DFT results

crystal	space group	case	method	remark	work function Φ [eV]
Sc5GeS5	-	(100) film, about 11 Å thick (on the ordered crystal's own axes), with In for the outermost Sc	LDA	doubtful	5.46
NbW2Mo2S10	-	neutral S vacancy (next to 2 Mo and 1 Nb) in a sheet, 30-atom cell	HLE17	-	6.98
NbRu6Al5 (0 0 1) surface	Immm	19.1 Å film	SG4	-	4.66
MnPSe4	C2/m	atomically thin sheet, 1 layer	r2SCAN+rVV10	-	5.38